Computed values

At the RPBE level, a regular Ge-Ge bond near the interface of GeO2 on Ge(001) (1.1 Å into the Ge from interface 1, total charge 0, reaction: Ge-Ge + HCl → Ge-Cl + H-Ge) (remark: one path at one site in one model; may include a change elsewhere in the stack; an end point may not be fully relaxed; not checked against measurements) shows an IS energy referenced to the separated reactants, neutral site and gas-phase HCl of 1.30 eV and an energy at the top of the minimum-energy path relative to the unreacted neutral site and isolated HCl of 3.01 eV.